Calculated properties

[DFT (PBEsol)] SbOBr (antimony oxybromide), free-standing 2D crystal: max. Γ phonon freq. (computed cell) = 526.0 cm⁻¹